Computed values

| Compound | Symmetry | Functional | ω$_{max}$(Γ) of the simulation cell [cm^-1] | E$_{mix}$ (ref. KYIn$_2$Cl$_6$ and KYIn$_2$I$_6$, both R3) [meV per atom] |
|---|---|---|---|---|
| KYIn$_2$I$_5$Cl | #1 | HSE06 | 247.4 | 0.212 |